monoclinic zirconia (space group P2<sub>1</sub>/c, No. 14), defect pair of Si on the Zr site and Si on the Zr site, charge -1, spin 1/2, about C1 symmetry, nucleus: Si with 6 O at 1.78 to 1.87 Å, part of the defect, 3.31 Å from the atom with the most spin; DD-PBE0 on HSE06 geometries (remark: this charge is never the stable one); net spin within the atom's Voronoi cell 0.015 electrons
4H-silicon carbide, Mo at an interstitial site, 4H polytype, charge +3, spin 3/2, about C3v symmetry, nucleus: Si with 4 C at 1.76 to 2.06 Å and 1 Mo at 2.27 Å, 2.27 Å from the atom with the most spin, mean of 3 alike; HSE06 (remark: the ground state is unsure; the isotropic part lacks core polarization); ²⁹Si isotropic hyperfine coupling constant 13.8 MHz; ²⁹Si dipolar hyperfine coupling T (A∥ = a<sub>iso</sub> + 2T) 0.70 MHz
clean GaAs(110) surface, reaction SbH3(g) → SbH2* + H* (dissociative adsorption; SbH2 goes to the Ga atom and H to the As atom) at two bonded surface atoms (bare Ga and bare As), periodic surface cell, 1.35 nm²; transition-state theory on HSE06-D3(BJ)//r2SCAN+rVV10 (remark: r2SCAN+rVV10 missed its lab check on barriers); log10 of the reaction rate per free site in s⁻¹ from the gas at 1 Torr and 400 °C 1.1; log10 of the reaction rate per free site in s⁻¹ from the gas at 1 Torr and 550 °C 1.4; log10 of the reaction rate per free site in s⁻¹ from the gas at 1 Torr and 700 °C 1.7; log10 of the rate coefficient in s⁻¹ for crossing the barrier out of the adsorbed state at 400 °C 5.4; log10 of the rate coefficient in s⁻¹ for crossing the barrier out of the adsorbed state at 550 °C 6.7; log10 of the rate coefficient in s⁻¹ for crossing the barrier out of the adsorbed state at 700 °C 7.7
GaN capped with Si<sub>3</sub>N<sub>4</sub> on its polar surfaces, N atom (bonded to 4 Si at 1.75 to 1.93 Å; 2.1 Å from the defect's centre; 4.2 Å into the amorphous Si3N4 from the interface at the N face (000-1) of GaN) at an N vacancy (charge +1; 4.0 Å into the amorphous Si3N4 from the interface at the N face (000-1) of GaN) in a stack; HSE06 ΔSCF (remark: atoms' shifts narrowly missed their lab check; one small model of the interface; includes this model's interface dipole); ΔE<sub>B</sub>(N 1s) with respect to the mean E<sub>B</sub> inside the GaN without the defect 1.71 eV
molybdenum disulfide, primary knock-on sulfur atom, 2H, 3-fold Mo-coordinated PKA, 150 atoms, T = 0 K, r2SCAN+rVV10 lattice constants, PKA direction [-0.11 -0.89 1 -0.55] at 104° to a bond, impact parameter 1.1 Å on the S atom 4.7 Å ahead; r2SCAN molecular dynamics (remark: not checked against measurements; from the kinematics of one head-on collision with a free atom); kinematic threshold energy E<sub>th</sub> of incident Xe ions for any lasting lattice damage 21.7 eV; knock-on threshold E<sub>th</sub> (incident electron energy, any stable defect) 171 keV
hydroxylated hexagonal La<sub>2</sub>O<sub>3</sub>(0001) with a surface OH concentration of 10.0 × 10¹⁴ cm⁻², C atom (in C2H3O2; bonded to 3 H and C) of reacted acetic acid (split into C2H3O2 (on La) and H (on O)), θ = 0.83 nm⁻²; PBEsol ΔSCF on r2SCAN+rVV10 geometries (remark: its lab check passed, but had no case like this; one of several forms of this termination; the surface is metastable, as it has a lower form; other products may be lower; a little less sure, as it converged slowly); binding energy E<sub>b</sub> of the carbon 1s level with respect to the vacuum level of the surface without adsorbates (calibrated to one measured line) 289.38 eV
GaP (space group F-43m), interstitial Cu at the P core of the Lomer edge dislocation, Burgers vector 1/2⟨110⟩, line along ⟨110⟩, glide plane (001), core structure: 5/7 ring, one defect per 15.4 Å of line; r2SCAN (remark: this method missed its lab check in Si; may be much too strong, as the cell's other dislocations add to the shear; the crystal between the cell's cores is strongly sheared); E<sub>b</sub> to the dislocation (q = 0, E<sub>b</sub> > 0 attractive) 0.67 eV
W(110)/a-SiO<sub>2</sub>/W(110) MIM structure with 1.8 added oxygen atoms per nm², O atom (bonded to 1 Si at 1.64 Å and 2 W at 2.05 to 2.24 Å; 2.1 Å from the defect's centre; 1.3 Å outside the electrode's outer plane) at a W vacancy (in the electrode's outer plane) in a stack; r2SCAN ΔSCF (remark: atoms' shifts narrowly missed their lab check; one small model of the interface; the stack has a lower, rebuilt form); O 1s core-level shift relative to the same atom in the defect-free structure -0.45 eV
intermediate of the gas-phase protolysis Ru(CH3)Cp(CO)2 + CH3CH2OH → Ru(CH3CH2O)Cp(CO)2 + CH4, singlet, in which the incoming O or N is bound to a CO's carbon, off the path; PBE0-D3(BJ)//ωB97X-D3(BJ) (remark: not checked against measurements); enthalpy relative to the separated reactants at 298 K 43.9 kJ/mol
θ-TaN(0001), with a full layer of NH in the places of the next N, reaction N-H* + MoO2Cl2 → N-MoO2Cl* + HCl (first ligand exchange), 0.89 nm² cell; r2SCAN+rVV10 (remark: its electronic state is in doubt); transition-state interatomic distance of the H–Cl bond made in the reaction 1.55 angstrom; transition-state interatomic distance of the Mo–N bond made in the reaction 1.99 angstrom; R(N-H) in the transition-state geometry, bond broken 1.51 angstrom; R(Mo-Cl) in the transition-state geometry, bond broken 2.79 angstrom; lower bound on the magnitude of the imaginary frequency at the transition state 1001 cm-1
amorphous In-Ga oxide (In:Ga = 1:2), O atom (bonded to 1 In and 2 Ga; 3.67 Å from the defect) at an O vacancy (charge +2; the missing O was bonded to 2 In and 1 Ga; nearest metals In at 2.1 Å, Ga at 2.2 Å, In at 2.5 Å, In at 2.9 Å and In at 3.1 Å); LAK on r2SCAN geometries (remark: such values missed their lab check; a learned potential made the glass; includes a lasting rearrangement of the glass); nuclear quadrupole coupling constant C_Q of ¹⁷O 6.89 MHz
the reactant complex of the gas-phase protolysis Rh(acac)(cod) + H2O2 → Rh(OOH)(cod) + Hacac, singlet; Hacac: acetylacetone (enol), acac: acetylacetonate, cod: 1,5-cyclooctadiene; r2SCAN-D4//ωB97X-D3(BJ) (remark: not checked against measurements); enthalpy relative to the separated reactants at 298 K -31.8 kJ/mol
In4AsP3 (space group P-43m), interstitial Au, an ordered alloy, in the growth that favours it most, with chemical potentials relative to the elements of -0.04 eV for Au; r2SCAN+rVV10 with HSE06 band edges (remark: a lower state may be missing; not checked against measurements); formation energy E<sub>f</sub> of the defect with charge +2 for a Fermi level at the top of the valence band 1.55 eV; formation energy E<sub>f</sub> of the defect with charge +1 for a Fermi level at the top of the valence band 1.09 eV; formation energy E<sub>f</sub> of the defect with charge -1 for a Fermi level at the top of the valence band 3.94 eV; defect formation energy at mid-gap 1.66 eV
ordered Hf<sub>0.5</sub>Zr<sub>0.5</sub>O<sub>2</sub> (space group Pc, No. 7), defect pair of Al on the Zr site and W on the Hf site, polar orthorhombic phase, Hf and Zr in alternate (001) planes, charge -3, spin 1, about C1 symmetry, nucleus: O with 1 Al at 1.83 Å, 1 W at 2.09 Å and 1 Zr at 2.12 Å, 2.09 Å from the atom with the most spin; PBEsol on HSE06 geometries (remark: the sign means little, as η is near 1); electric quadrupole interaction constant eQV_zz/h of O-17 2.74 MHz
an extra Co atom in amorphous MgAl2O4, charge +1, mean over cells; PBEsol on r2SCAN geometries (remark: not checked against measurements; a learned potential made the glass); barrier for 10 Å migration out of its deepest site 1.65 eV
a parallel bilayer of GaSe-type AlSe on HfSe2 sliding from AbC AbbA to AbC BccB stacking, sites lettered from the bottom, anions in capitals, strained to a common lattice; rev-vdW-DF2 (remark: not checked against measurements; sensitive to the choice of valence shells); interlayer binding energy (in AbC AbbA stacking) 18.21 meV/Å²; sliding energy barrier per cell from AbC AbbA stacking 23.66 meV per unit cell; ΔE<sub>slide</sub>/A out of AbC AbbA stacking 1.948 meV Å⁻²; energy barrier to sliding out of AbC BccB stacking 6.59 meV per unit cell; peak interlayer shear stress (out of AbC AbbA stacking) 394 MPa